We ran r²SCAN+rVV10 on rhombohedral CdTiB₂O₆ (No. 167) and found that its energy of formation is -2.6 eV/atom.